Within RPBE, V_Al-V_W divacancy in hexagonal Al5W (P6_322) (remark: the same calculation in r2SCAN missed its lab check on diffusion in compounds; a lower path may exist; uses lower magnetic states in which it wasn't relaxed) is found to have a migration barrier in the basal plane of 3.54 eV, an activation energy for diffusion in the basal plane (formation + migration), stoichiometric crystal at 300 °C of 6.32 eV and an activation energy for basal migration, measured from the lowest-lying metastable configuration on the path of 3.20 eV. diffusion of the Al self-interstitial along the Σ3 (112)[1-10] symmetric tilt grain boundary in CsCl-type RhAl was studied in RPBE (remark: not checked against measurements), where its migration barrier E_m, [1-10] direction equals 0.45 eV.